Simulation summary

formula; space group; system; functional; remark; result
m-hafnium oxide; -; Si incorporated on the Hf sublattice next to C incorporated on the O sublattice, minimum-energy configuration at every charge state; HSE06 hybrid DFT; not checked against measurements; "shift of the defect formation energy on -1.5% hydrostatic volume change, q = +2, Fermi level pinned at the valence band maximum -48 meV; shift of the defect formation energy on +1.5% hydrostatic volume change, q = +2, Fermi level pinned at the valence band maximum 18 meV; ΔE_form (-2% biaxial strain, (001) plane, q = +2, E_F at VBM) -18 meV; ΔE_form (+2% biaxial strain, (001) plane, q = +2, E_F at VBM) -183 meV; ΔE^f (q = +2, E_F = E_v, σ ∥ [100], ε = -1%) 50 meV; ΔE^f (q = +2, E_F = E_v, σ ∥ [100], ε = +1%) -56 meV"
aqueous conversion of [TiOCl(H2O)4]⁺ (distorted octahedral, singlet) to [TiOCl(H2O)3]⁺ (trigonal bipyramidal, singlet); -; liquid water as the balancing species; r2SCAN-D4/SMD//B3LYP-D4 with no outer waters; not checked against measurements; standard Gibbs energy change (ΔG°, 25 °C) 15.8 kJ/mol
gaseous PhSH; -; name: benzenethiol; binary-encounter-Bethe (BEB) theory on Hartree-Fock orbitals with an ωB97M-V threshold; not checked against measurements; "total electron ionization cross section at 10 eV 0.488 Å²; total electron ionization cross section at 12 eV 1.35 Å²; total electron ionization cross section at 15 eV 3.04 Å²; total electron ionization cross section at 20 eV 6.39 Å²; total electron ionization cross section at 30 eV 11.3 Å²; total electron ionization cross section at 50 eV 15.4 Å²"
gaseous Mg(allyl)⁻; -; singlet, anion of: (allyl)magnesium; ωB97X-D3(BJ); -; zero-point energy 1.830 eV
gaseous WBr4; -; -; PBE0-D3(BJ); -; "distance from the W center to the coordinated Br atom 2.378 angstrom; q_IAO(W) of the central atom 0.96 e; Bader charge on the central W 1.73 e"
Mo(110)-(2×1)-O (θ = 1/2, 3-fold hollow sites); -; "surface Mo atom (bonded to 2 O and 10 Mo, and to Cl of the adsorbate; 1.1 Å below the adsorbate-free surface's top heavy atom) beside reacted SiCl4 (split into Cl3Si (on O) and Cl (on Mo)), adsorption density 0.89 nm⁻²"; r2SCAN ΔSCF on r2SCAN+rVV10 geometries; "its lab check passed, but had no case like this; other products may be lower"; "BE(Mo 3d5/2) relative to the Fermi edge with single-line experimental calibration 228.30 eV; molybdenum 3d5/2 core-electron binding energy shift (ΔCEBE) from the same level in the substrate 0.41 eV; initial-state contribution to the Mo 3d5/2 core-level shift relative to the substrate peak 0.56 eV; core-hole screening contribution to the Mo 3d5/2 BE shift relative to the substrate signal -0.15 eV"
4H-SiC; P63mc; Ag on Si's site, in its lowest form at each charge; r2SCAN meta-GGA; not checked against measurements; "relaxation volume in charge state 0 8.8 Å^3; slope of the defect formation energy versus biaxial strain in the (001) plane (tensile positive) for charge state 0 -224 meV/%; dE_f/dε (uniaxial stress ∥ [100], tensile ε > 0, q = 0) -89 meV/%"
zinc-blende SiGe; F-43m, no. 216; P incorporated on the Ge sublattice next to B incorporated on the Ge sublattice, an ordered alloy, charge 0, atom: B with 4 Si at 2.08 to 2.11 Å, part of the defect; r2SCAN ΔSCF; "such values missed their lab check, which had only other elements; one k-point can split like atoms by about 0.3 eV"; "B 1s XPS chemical shift vs. B on the Ge site (q = -1) 0.34 eV; initial-state B 1s binding-energy shift with respect to the B_Ge defect with charge -1 0.35 eV; final-state component of the B 1s CLS (vs. B_Ge with q = -1) -0.01 eV"
α-cristobalite SiO2(101) with 4.9 single silanols per nm²; -; "C atom (in C10H23MoN3; bonded to 3 H and N) of the adsorbed product of the step O-Mo(NtBu)2(NMe2)* + O → O-Mo(NtBu)2(NMeCH2)* + OH (earlier: Mo(NtBu)2(NMe2)2 binds at O-H and loses NMe2 as HNMe2), coverage 0.61 per nm²"; HSE06 ΔSCF on r2SCAN+rVV10 geometries; "not checked against measurements; the product may have lower forms"; core-level C 1s binding-energy shift (relative to C bonded to 3 H and N in gaseous Mo(NtBu)2(NMe2)2) 1.19 eV
reaction Ta((CH3)3CN)(CH3NCH2)(N(CH3)2)2* → Ta((CH3)3CN)(N(CH3)2)2* + CH3NCH2* on N-terminated ε-TaN(10-11); -; -; harmonic transition-state theory on RPBE//rev-vdW-DF2; -; "log10(k_f/s⁻¹) at 200 °C 11.1; log10(k_f/s⁻¹) at 300 °C 11.4; log10(k_f/s⁻¹) at 400 °C 11.6; log10(k_rev/s⁻¹) at 300 °C, per site at unit coverages -4.6"
gold adatom on aluminum (111); -; -; r2SCAN+rVV10; -; "d_min(adatom–Al) at the lowest-energy adsorption site 2.49 angstrom; perpendicular height over the clean surface's highest atom, in the most favorable site 1.81 angstrom; adatom local spin magnetic moment, magnitude, by Hirshfeld analysis at the energetically most favorable site 0.00 μ_B; ΔE(hcp − fcc) 0.040 eV"
In-Ga-O in the amorphous phase (In:Ga at. ratio 3:1); -; "In atom (neighbours O at 2.05, 2.12, 2.13, 2.14 and 2.20 Å; nearest metal In at 3.12 Å; 2.82 Å from the defect) at an O vacancy (charge +1; the missing O was bonded to 3 In; nearest metals In at 2.1 Å, In at 2.3 Å, In at 2.4 Å, In at 2.8 Å and Ga at 3.7 Å)"; r2SCAN meta-GGA; "a learned potential made the glass; it may ionize in a larger cell; this form is never the stable one in HSE06"; "N_s↑ − N_s↓ in the atom's PAW sphere 0.005 electrons; α minus β p-electron population in the atom's PAW sphere 0.000 electrons; d contribution to the atomic spin moment inside the PAW sphere 0.000 electrons"
diamond cubic Si; Fd-3m; interstitial C next to interstitial F, charge 0, spin 1/2, about Cs symmetry, nucleus: Si with 4 Si at 2.30 to 2.37 Å, 3.4 Å from the atom with the most spin, mean of 2 alike; PBEsol on HSE06 geometries; "sensitive to the k-mesh; the isotropic part lacks core polarization"; "A_iso(²⁹Si) -32.1 MHz; anisotropic ²⁹Si hyperfine constant b (A∥ = a + 2b) -3.45 MHz"
amorphous InGaZnO_x (In/Ga/Zn molar ratio 1/1/4); -; "Zn atom (bonded to 4 O; 3.45 Å from the defect) at an O vacancy (charge 0; the missing O was bonded to 1 In, 1 Ga and 1 Zn; nearest metals In at 1.1 Å, Zn at 1.8 Å, Ga at 2.9 Å, Zn at 3.1 Å and Zn at 3.3 Å)"; r2SCAN meta-GGA; "not checked against measurements; a learned potential made the glass; with the core hole its sign may differ"; "initial-state chemical shift of the Zn 1s binding energy from its mean in the defect-free film 0.32 eV; ΔE_B(Zn 1s, initial state) with respect to the same site in the defect-free cell 0.20 eV"
In-Zn-O in the amorphous phase (In:Zn at. ratio 2:1); -; "O atom (neighbours In at 2.13 Å (which has 6 O), In at 2.18 Å (3 O), In at 2.22 Å (5 O), In at 2.32 Å (5 O); 2.04 Å from the defect) at an O vacancy holding one H (charge -1; as H on metal; the missing O was bonded to 3 In and 1 Zn; nearest metals In at 1.8 Å, In at 2.0 Å, Zn at 2.1 Å, In at 3.2 Å and In at 3.4 Å)"; HSE06 ΔSCF on r2SCAN geometries; "not checked against measurements; a learned potential made the glass; it may ionize in a larger cell; metals trap two of the electrons, and in HSE06 such forms are almost never as stable as charge +1; includes a lasting rearrangement of the glass; without the cell's charged background, about 0.2 eV higher per unit of positive charge"; O 1s core-level shift (CLS) from the mean O binding energy in the pristine film -0.28 eV
monoclinic gallium oxide; -; Pt incorporated on the Ga sublattice, Ga site type: 6 × O at mean 2.00 Å, spin polarization 0 μB at q = +1 and 1 μB at q = 0; DD-r2SCAN; -; "configuration-coordinate difference ΔQ between the q = +1 and q = 0 equilibrium geometries 2.32 amu^½ Å; ΔR_max between charge states +1 and 0 0.28 angstrom"
amorphous In-Ga-Zn oxide (In:Ga:Zn = 4:1:1); -; "Zn atom (neighbours O at 1.98, 1.99 and 2.01 Å; H at 1.61 Å; nearest metal In at 2.77 Å; 1.61 Å from the defect) at interstitial H (charge -1; as H on metal; nearest metals Zn at 1.6 Å, In at 1.8 Å, In at 3.0 Å, Ga at 3.2 Å and In at 3.2 Å)"; r2SCAN ΔSCF; "not checked against measurements; a learned potential made the glass; usually not the lowest form at this charge; without the cell's charged background, about 0.2 eV higher per unit of positive charge"; Zn 2p core-level shift (CLS) from the mean Zn binding energy in the pristine film -0.10 eV
a-In-Ga-Zn-O (In:Ga:Zn = 2:1:1) containing an H_i defect; -; realization no. 3 of the 171-atom cell; r2SCAN + transition-state theory; "a learned potential made the glass; the activation energy is too high, to judge by measurements"; "diffusion activation energy of the defect (charge state +1, 100–400 °C) 1.34 eV; common logarithm of the pre-exponential diffusion constant D₀ in cm² s⁻¹, charge state +1, 100 to 400 °C -0.7"
BPSG (Si28B6P4O75 model, Si:B:P = 14:3:2); -; reaction Si-O + NH3 → Si-NH2 + H-O of one molecule with one Si-O bond, local geometry of one site picked for a low-energy final state: 1.65 Å bond from the attacked Si (4 O ligands) to the leaving O (bound to 1 P and 1 Si, 137° apart); r2SCAN+rVV10; "this method missed its lab check on reaction energies; the glass is a bond-switching model"; reaction energy relative to the gas-phase molecule and the pristine glass (negative = exothermic) -0.25 eV
amorphous InGaZnO_x (In/Ga/Zn molar ratio 1/1/2); -; "O atom (bonded to 1 Ga and 2 Zn; 3.12 Å from the defect) at an O vacancy holding one H (charge +1; as H on metal; the missing O was bonded to 1 In, 1 Ga and 2 Zn; nearest metals Zn at 1.6 Å, In at 2.0 Å, Ga at 2.5 Å, Zn at 3.1 Å and Zn at 3.3 Å)"; r2SCAN meta-GGA; "not checked against measurements; a learned potential made the glass; includes a lasting rearrangement of the glass; without the cell's charged background, about 0.2 eV higher per unit of positive charge; with the core hole its sign may differ"; "initial-state chemical shift of the O 1s binding energy from its mean in the defect-free film -0.49 eV; ΔE_B(O 1s, initial state) with respect to the same site in the defect-free cell 0.18 eV"
Rh(CH2CHCH2)(CO) adsorbate on Rh(211); -; -; RPBE//rev-vdW-DF2; the same calculation in rev-vdW-DF2 missed its lab check; formation energy referenced to solid Rh and gas-phase CH4, H2O and H2 3.97 eV
anatase TiO2 with 1 Nd for Ti and 1 Ta for Ti in 8 formula units; -; lowest arrangement found, stress-free, space group P1, the ideal anatase cell's axes a ≤ b; r2SCAN+rVV10; "not checked against measurements; includes local shifts around the defects"; "mean polar displacement Δ_Ti along a 0.026 angstrom; mean polar displacement Δ_Ti along b 0.003 angstrom; average polar displacement of Ti along c 0.075 angstrom"
bare ruthenium(0001) versus amorphous SiO2, OH coverage 4.1 nm⁻²; -; "initial uptake of tricarbonyl(trimethylenemethane)ruthenium after the inhibitor trimethoxy(propyl)silane (100 Pa; a full layer wherever it stays), 10 Pa precursor partial pressure"; transition-state theory on rev-vdW-DF2//r2SCAN+rVV10 (no better than guessing on published processes); "this method missed its lab check on sticking probabilities; first steps on ideal surfaces, not a film's selectivity; one patch of a glass that a learned potential made; the limits are for a further step that takes 1 s or no time; the reference surface relaxed to a lower form; the slab has a lower form; this approach missed its lab check on selectivity; uptake on Ru(0001) may be too high"; "lower bound on the orders of magnitude by which uptake is faster on Ru(0001) than on SiO2 at 250 °C -1.0; lower bound on the orders of magnitude by which uptake is faster on Ru(0001) than on SiO2 at 350 °C -0.8; upper bound of log_10(r_Ru(0001)/r_SiO2), r = uptake rate, at 250 °C 1.4; upper bound of log_10(r_Ru(0001)/r_SiO2), r = uptake rate, at 350 °C 3.3"
SiCl2N(CH3)2* → N(CH3)2* + SiCl2* reaction on silicon-terminated PtSi(011) (axes b < a < c); -; -; harmonic transition-state theory on rev-vdW-DF2; this method missed its lab check on barriers; "log10(k_f/s⁻¹) at 200 °C 6.5; log10(k_f/s⁻¹) at 300 °C 7.7; log10(k_f/s⁻¹) at 400 °C 8.5; log10(k_rev/s⁻¹) at 300 °C, per site at unit coverages 6.2"
Zn segregated at the Σ3 (111)[1-10] symmetric tilt grain boundary in fcc Cu; -; substitutional at a Cu site 2.1 Å from the GB plane, one solute per 0.66 nm²; r2SCAN meta-GGA; this method missed its lab check; segregation energy relative to a substitutional site in bulk Cu (negative = favorable segregation) 0.01 eV
ZnO (P63mc) with Zr on 2.78% of the Zn sites (1.2×10²¹ cm⁻³); -; periodic array of neutral dopants, at the undoped r2SCAN lattice, no spin-orbit coupling; HSE06 on r2SCAN geometries; this method missed its lab check; "calculated band-gap change ΔE_g for jellium electron doping of the pure host to the same carrier concentration -0.243 eV; optical band gap widening (undoped host, same electron concentration, jellium background) 1.733 eV; Drude effective mass of the pure host with as many conduction electrons on a homogeneous positive background 0.514 m0; intraband plasma frequency of the pure host at equal electron doping with a homogeneous neutralizing background 2.51 eV"
wurtzite-type Ga0.75Sc0.25N with yttrium substituted on 8.33% of the cation sites; -; zero external stress, random alloy modelled by one Ga32Sc12Y4N48 SQS; r2SCAN meta-GGA; the same calculation in r2SCAN+rVV10 missed its lab check; "electronic dielectric constant in the basal plane 5.82; electronic dielectric constant along [0001] 5.94"
bilayer of α-In2Se3-type In2S3 (fourfold side down) on α-In2Se3-type In2S3 (fourfold side up) midway between AcBbA BcCaB and AcBbA CaAbC stacking; -; stacking listed bottom to top, anions in uppercase, under an out-of-plane electric field D/ε0, positive pointing up, fixed atomic positions; DFT-LDA; not checked against measurements; "energy relative to AcBbA BcCaB stacking at -2 V/nm 20.38 meV per unit cell; energy relative to AcBbA BcCaB stacking at -1 V/nm 20.49 meV per unit cell; energy relative to AcBbA BcCaB stacking at -0.4 V/nm 20.55 meV per unit cell; energy relative to AcBbA BcCaB stacking at 0 V/nm 20.57 meV per unit cell; energy relative to AcBbA BcCaB stacking at 0.4 V/nm 20.60 meV per unit cell; energy relative to AcBbA BcCaB stacking at 1 V/nm 20.62 meV per unit cell"
titanium; P63/mmc, no. 194; O bound to a monovacancy, equilibrated vacancies, P_H2O = P_H2 = 1 bar, provided no compound phase forms; PBEsol on rescaled r2SCAN geometries; "not checked against measurements; a site further from the vacancy may bind it more; beyond the dilute limit, so only a formal value"; "log10 of the equilibrium concentration of dissolved O in atoms per host atom at 100 °C 13.8; log10 of the equilibrium concentration of dissolved O in atoms per host atom at 400 °C 7.1; log10 of the equilibrium concentration of dissolved O in atoms per host atom at 800 °C 4.1"
B at the Σ7 (321)[-111] symmetric tilt grain boundary in bcc W; -; interstitial, 1.06 solute atoms per nm²; r2SCAN + Landauer transport; "this method missed its lab check on pure metals' clean boundaries; may not be converged"; "solute-induced increase in specific grain boundary resistance 0 fΩ m²; specific resistance 1.18 fΩ m²; mean reflection coefficient for electrons 49.5 %; Landauer conductance per unit area 0.4200 ×10¹⁵ S/m²"
reaction CH2CO* + O* → CHCO* + OH* on the Pt(111) surface; -; -; rev-vdW-DF2; this method missed its lab check; activation energy E_a (reference: reactants adsorbed separately) 1.23 eV
Al(CH3CH(CH2)CH3)3Cl adsorbed on Al-terminated θ-CuAl2(001); -; -; rev-vdW-DF2; this method missed its lab check; formation energy referenced to solid Al and gas-phase CH4, HCl and H2 4.78 eV